LiLaSn$_2$ (Cmcm), lutetium at the lanthanum position, doped with 12.5% lutetium
functional: r²SCAN
lattice constant a: 4.595 Å
lattice constant b: 19.20 Å
lattice constant c: 4.527 Å
mean distance from the doped site to its 14 nearest neighbours: 3.481 Å
change in volume per atom: -1.413 %

Ag$_2$CdGeSe$_2$Te$_2$ (C2)
functional: r²SCAN
lattice constant a: 13.75 Å
lattice constant b: 6.138 Å
lattice constant c: 6.110 Å

Ni$_2$AgIn (P$\bar{3}$m1)
functional: r²SCAN
lattice constant a: 5.096 Å
lattice constant c: 8.729 Å
density: 8.628 g/cm³
mean distance to the nearest neighbour: 2.574 Å
shortest distance between two atoms: 2.548 Å

TiNiAl$_2$ (Cmcm)
functional: r²SCAN
lattice constant a: 3.964 Å
lattice constant b: 9.239 Å
lattice constant c: 6.257 Å
density: 4.653 g/cm³
mean distance to the nearest neighbour: 2.385 Å
shortest distance between two atoms: 2.358 Å